PET-OMat-S (machine-learned potential) run on AgAu3Cu2(101) surface (P4/mmm), 10.9 Å film finished: surface energy = 1.0 J/m^2
N12 run on Cu8Ni(001) surface (I4/mmm), 5.3 Å film (remark: doubtful: it includes the strain energy of another functional's geometry) finished: surface energy = 1.7 J/m^2
HSE run on AlIrTh(10-10) surface (P-62m), 12.3 Å film (remark: doubtful: it includes the strain energy of another functional's geometry) finished: surface energy = 1.6 J/m^2
r²SCAN+D3(BJ) run on AuLaSn(110) surface (F-43m), 12.2 Å film finished: surface energy = 1.3 J/m^2
SevenNet-0 (machine-learned potential) run on SrH4N2 (I41/amd), (110) surface, 5.8 Å film finished: surface energy = 0.3 J/m^2
r²SCAN run on C2SSc4Se(11-20) surface (P-6m2), 5.2 Å film finished: surface energy = 1.8 J/m^2
r²SCAN run on AlNi5(10-10) surface (P-62m), 3.7 Å film finished: surface energy = 2.5 J/m^2
HSE run on Ga3GeLa3(010) surface (Imm2), 11.1 Å film (remark: doubtful: it includes the strain energy of another functional's geometry) finished: surface energy = 1.2 J/m^2
MS1 run on N3U2(0001) surface (P-3m1), 17.0 Å film (remark: doubtful: it includes the strain energy of another functional's geometry) finished: surface energy = 1.1 J/m^2
PET-OMat-S (machine-learned potential) run on CoIn8 (P-62m), (10-10) surface, 6.7 Å film finished: surface energy = 0.4 J/m^2
HSE run on Ca2CrNbO6(010) surface (P21/c), 8.2 Å film (remark: not the ground state) finished: surface energy = 1.4 J/m^2
PET-OMat-S (machine-learned potential) run on CScSnZr(11-20) surface (P63mc), 8.3 Å film finished: surface energy = 1.6 J/m^2
r²SCAN run on P2ScTi2Zr(100) surface (I4mm), 7.3 Å film finished: surface energy = 2.0 J/m^2
TM run on LaTi2Rh2 (I4/mmm), (100) surface, 8.5 Å film (remark: doubtful: it includes the strain energy of another functional's geometry) finished: surface energy = 1.9 J/m^2
HSE run on Ag4In (R-3m), (10-11) surface, 7.7 Å film (remark: doubtful: it includes the strain energy of another functional's geometry) finished: surface energy = 0.6 J/m^2
GGA-PBEsol run on Nb8Ru(101) surface (I4/mmm), 9.2 Å film finished: surface energy = 2.8 J/m^2
TM run on SrLaAuSTe2 (Cmcm), (010) surface, 21.6 Å film (remark: doubtful: it includes the strain energy of another functional's geometry) finished: surface energy = 0.7 J/m^2
CHGNet 0.3.0 (machine-learned potential) run on CoO3Te(001) surface (Pnma), 10.5 Å film (remark: not the ground state) finished: surface energy = 0.3 J/m^2
HSE run on Rb4GaI5 (I4), (110) surface, 15.9 Å film finished: surface energy = 0.1 J/m^2
GGA-PBEsol run on Cu3Pd2Y2(100) surface (C2/m), 4.4 Å film finished: surface energy = 1.3 J/m^2
spline MEAM (force field) run on Ta(0001) surface (P63/mmc), 5.0 Å film finished: surface energy = 3.9 J/m^2 [observed: Ta (bcc, Im-3m): mean surface energy 2.8 J/m²]
HSE run on BiBrO2Sr(010) surface (P21/m), 6.4 Å film (remark: doubtful: the cell's symmetry or starting geometry may have kept it from a lower structure) finished: surface energy = 0.5 J/m^2
PET-OMAD-S (machine-learned potential) run on BeP2(001) surface (C2/c), 7.5 Å film finished: surface energy = 1.4 J/m^2
GGA-PBEsol run on RbK3Na2As2 (P3m1), (11-20) surface, 8.0 Å film finished: surface energy = 0.3 J/m^2